Calculated properties

tetragonal AgCuSc2S4 (space group I-42m, #121); DFT-HSE06; volume per atom 22.7 A^3/atom
cubic Mg3GaN (space group Pm-3m, #221); PET-OMAD-S (machine-learned potential); polycrystalline longitudinal sound velocity 6.332 km/s; transverse wave speed c_T in a polycrystalline solid 3.695 km/s; Debye temperature (elastic) 488.2 K
Cd2PtAg (space group Pmmm), on the lattice of Mg2PtAg; DFT-PBEsol; mean nearest-neighbour (NN) spacing 2.773 angstrom; Cd-site bond length averaged over the 14 nearest neighbours 2.967 angstrom
cubic NaAg3ZrSe4 (space group P-43m, #215); MS1; effective mass of electrons 0.28 m₀
SnGe3 (space group R-3m), +2% uniaxial strain along [11-20]; DFT-r2SCAN; volume per atom 26.1 A^3/atom
tetragonal SnNBr (space group P4/nmm, #129); DFT-PBEsol; mass density 5.852 g/cm^3; mean nearest-neighbour (NN) spacing 2.500 angstrom; lattice constant a 3.767 angstrom; lattice constant c 8.505 angstrom; Sn-site bond length averaged over the 4 nearest neighbours 2.163 angstrom
monoclinic ordered MgPbSe1.5Te0.5 (space group Cm, #8); DFT-r2SCAN; E_f -0.92 eV/atom
tetragonal LaHfGe (space group P4/nmm, #129); DFT-r2SCAN; E_f -0.66 eV/atom
Hf3PdAg2 (space group P4/mmm); DFT-PBEsol; lowest ω_opt(Γ) (< 0 if imaginary) 59.72 cm^-1
tetragonal TiSnO4 (space group I-4m2, #119); M08-HX; calculated minimum direct band gap 7.768 eV
SrCa2MgO4 (space group Cmmm); DFT-r2SCAN; mean electronic dielectric constant ε_∞ 3.515; orientationally averaged refractive index in the long-wavelength limit 1.875
orthorhombic CdZn2SeTe2 (space group Imm2, #44); DFT-PBEsol; volume per atom 27.9 A^3/atom
TiHfGaAl (space group Pmmm), on the lattice of TiNbGaAl; rMS-RPBEl; near-Fermi-level density of states (DOS, window half-width ≈ 0.2 eV) 0.636 states/eV per atom; Fermi-surface average of v_F 4.936 10⁵ m/s
orthorhombic Bi4Se3O4 (space group Amm2, #38); HSE03; effective mass of electrons 0.43 m₀
tetragonal LaAs2O4Br (space group P4/mmm, #123); DFT (LDA) (remark: without LO-TO splitting); highest optical phonon frequency at Γ 537 cm^-1
monoclinic La4Pt (space group P2/m, #10); DFT-PBEsol; mass density 7.557 g/cm^3; mean nearest-neighbour (NN) spacing 2.881 angstrom; lattice constant a 6.381 angstrom; lattice constant b 3.983 angstrom; lattice constant c 6.500 angstrom; lattice angle β of the conventional cell 92.97 degrees